Calculated properties

1. tetragonal HfMg [P4/nmm], at the lattice parameters of HfCd: r2SCAN+SOC (remark: doubtful) ⟨v_F⟩ 4.151 10⁵ m/s